Computed values

Formula & Case & Theory & Remark & ⁷⁵As isotropic hfcc [MHz] & ⁷⁵As anisotropic HFCC (A∥ − A$_{iso}$)/2 [MHz] \\
\hline
GaAs (gallium(III) arsenide) & arsenic-on-gallium antisite defect (As$_{Ga}$), charge +1, spin 1/2, about Td symmetry, nucleus: As with 4 As at 2.53 to 2.54 Å, part of the defect, 2.53 Å from the atom with the most spin & r2SCAN on HSE06 geometries & the isotropic part lacks core polarization; in a test radical the isotropic part was over 25% off the all-electron value & 2770 & 0.00 \\